At the r2SCAN+rVV10 level, BHSe [C2/m] shows a DOS effective mass md* of the conduction band of 0.76 m0, an effective density of states in the conduction band at 300 K of 1.7e+19 per cm³, an energy distance from the lowest conduction band to the next of 1.22 eV, a hole effective mass mp* of 0.76 m0, a hole DOS mass mdh of 3.6 m0 and a NV (300 K) of 1.7e+20 per cm³.

At the DFT (r2SCAN) level, Mn2Ru(CN)6 [P-31m] shows a DOS effective mass md* of the conduction band of 2.5 m0, an effective density of states in the conduction band at 300 K of 1e+20 per cm³, a separation between the lowest conduction band and the next one of the same spin of 0.17 eV, a hole effective mass mp* of 2.2 m0, a hole DOS mass mdh of 5.8 m0 and a NV (300 K) of 3.5e+20 per cm³.

At the r2SCAN+rVV10 level, Ac1 Al1 Ba1 S4 [P21/m, monoclinic] shows a DOS effective mass md* of the conduction band of 0.73 m0, an effective density of states in the conduction band at 300 K of 1.6e+19 per cm³, an energy distance from the lowest conduction band to the next of 1.17 eV, a hole effective mass mp* of 0.71 m0, a hole DOS mass mdh of 1.8 m0 and a NV (300 K) of 6e+19 per cm³.

According to r2SCAN+rVV10, Ge1 In2 Li2 Se6 [Cc, monoclinic] has a DOS effective mass md* of the conduction band of 0.34 m0, an effective density of states in the conduction band at 300 K of 5e+18 per cm³, an energy distance from the lowest conduction band to the next of 0.49 eV, a hole effective mass mp* of 1.3 m0, a hole DOS mass mdh of 1.7 m0 and a NV (300 K) of 5.5e+19 per cm³.